| Crystal | Symmetry | System | Functional | Remark | E_surf [J/m²] |
|---|---|---|---|---|---|
| Pb4Se2SnTe3 | Imm2 | (010) face, film thickness 6.3 Å | MACE-MPA-0 (machine-learned potential) | - | 0.08 |
| Mo2PtTi3 | P4/mmm | (110) face, film thickness 4.4 Å | EAM (force field) | - | 1.70 |
| BiCa4ITe2 | I4/mmm | (100) face, film thickness 15.8 Å | LDA | doubtful: it includes the strain energy of another functional's geometry | 0.44 |
| CSnV2 MAX phase | P63/mmc | (11-20) face, film thickness 4.6 Å | r²SCAN+D3(BJ)-ATM+SOC | doubtful: it includes the strain energy of another functional's geometry | 2.35 |
| ScHfP2 | I41/amd | (110) surface, 9.2 Å film | optB86b-vdW | doubtful: it includes the strain energy of another functional's geometry | 1.86 |
| CuGe2LaRh | I-4m2 | (100) face, film thickness 6.3 Å | r²SCAN | - | 1.30 |
| Co2Pd | P-62m | (10-10) surface, 7.8 Å film | HSEsol | doubtful: it includes the strain energy of another functional's geometry | 1.67 |
| FrLuS2 | R-3m | (11-20) face, film thickness 6.0 Å | r²SCAN+SOC | - | 0.62 |